Computed values

According to r2SCAN+rVV10, BCl3 adsorbed on Si(111), with one F on each top Si atom (coverage 0.87 per nm², intact) (remark: an idealized termination; at best metastable, as a reacted form is lower in r2SCAN+rVV10) has a smallest interatomic distance between non-bonded adsorbate Cl and surface F atoms of 3.33 angstrom and a largest change in B-Cl bond length on adsorption of 0.002 angstrom.